r2SCAN+D3(BJ) run on H4MnSOCl2 (C2) (remark: doubtful: the cell and its end members may not have kept one structure) finished: formation energy referenced to the C2/m phases of H4MnO2Cl2 and H4MnS2Cl2 = 17.14 meV per atom